Computed values

KLi<sub>6</sub>TaO<sub>6</sub> (No. 166) by DFT-r2SCAN → m<sub>e</sub>* in the ab plane 4.9 m_0, electron m* (∥ c) 3.6 m_0
Ba<sub>6</sub>RhAs<sub>2</sub>I<sub>3</sub> (No. 12) by r²SCAN+rVV10 → conduction-band effective mass at 11° from the a axis 1.1 m_0, effective mass of electrons at an angle of 11° to the normal of the ab plane 1.5 m_0, conduction-band effective mass along b 1.7 m_0
Cs<sub>3</sub>Sc<sub>3</sub>NpSe<sub>8</sub> (No. 166) by r²SCAN+rVV10 → m<sub>e</sub>* in the ab plane 2.9 m_0
antimony(III) sulfide (No. 14) by r²SCAN+rVV10 → effective electron mass at 6° to the a* axis 0.48 m_0, conduction-band effective mass along b 1.6 m_0, electron effective mass in a direction tilted 6 degrees from the c axis 2.2 m_0
Cs<sub>2</sub>RbTaPo<sub>4</sub> (No. 121) by r²SCAN+rVV10 → m<sub>e</sub>* in the ab plane 0.81 m_0, electron m* (∥ c) 1.2 m_0
FrPH4 (Cmcm) by DFT-r2SCAN → electron m* (∥ c) 0.58 m_0, electron effective mass along [100] 0.71 m_0, conduction-band effective mass along b 2.8 m_0
TlFeAlF<sub>6</sub> (No. 5) by r²SCAN+U → conduction-band effective mass along b 2.2 m_0, electron effective mass along a direction 3° from [101] 2.3 m_0, electron effective mass along a direction 10° from [10−1] 3.2 m_0
Mn<sub>2</sub>VCl<sub>6</sub> (No. 12) by r²SCAN+U+rVV10 → conduction-band effective mass along b 0.77 m_0
Hf<sub>3</sub>TiO<sub>8</sub> (No. 121) by DFT-r2SCAN → m<sub>e</sub>* in the ab plane 2.4 m_0
Na4SnO4 (P-1) by DFT-r2SCAN → electron effective mass in a direction tilted 10 degrees from the c axis 0.41 m_0, electron effective mass along a direction 13° from [1−10] 0.43 m_0, electron effective mass along a direction 28° from [11−1] 0.44 m_0
PrMo2SbO9 (C2/c) by DFT-r2SCAN → effective electron mass m*<sub>e</sub> (∥ [10−1]) 2.7 m_0, electron effective mass along a direction 12° from [101] 3.7 m_0, conduction-band effective mass along b 4.5 m_0
CdInBr<sub>2</sub>F (No. 11) by r²SCAN+rVV10 → electron effective mass along a direction 10° from [101] 0.31 m_0, conduction-band effective mass along b 0.35 m_0, electron effective mass along a direction 4° from [10−1] 2.3 m_0